Computed values

Formula, Space group, Case, Method, Remark, Result
Ga3PAs2 (010), Imm2, slab thickness = 6.0 Å, PBE, -, average nearest-neighbour interatomic distance 2.423 Å; separation of the film's two opposite outermost atomic planes 4.487 Å; shortest nearest-neighbor distance 2.396 Å
HfZr4Se10, R-3m, "neutral Se vacancy (VSe) (site 5 of 5), 45 atoms per supercell", PBE, -, DOS near E_F (about ±0.4 eV) 0.358 states/eV per atom
TaMoN2 (10-10), P-3m1, slab thickness = 5.0 Å, PBEsol, -, work function 4.67 eV
Sc5GaN6, P-3m1, "Ti substituting for Sc (site 3 of 3), 1 in 20", r2SCAN, doubtful, substitution energy E_sub 0.32 eV
zinc blende indium mononitride (110), -, slab thickness = 8.8 Å, PET-OMAD-S+D3(BJ) (machine-learned potential), -, surface formation energy 1.82 J m⁻²
ZrV2N3 (10-10), P-3m1, slab thickness = 5.2 Å, vdW-DF2, -, work function 4.41 eV
MoNbAs2 (10-10), P-3m1, slab thickness = 11.5 Å, r2SCAN+SOC, -, DOS near E_F (about ±0.2 eV) 0.518 states/eV per atom
barium tin tetrafluoride (BaSnF4), P4/nmm, -, PBEsol+D3(BJ), -, calculated band gap 3.29 eV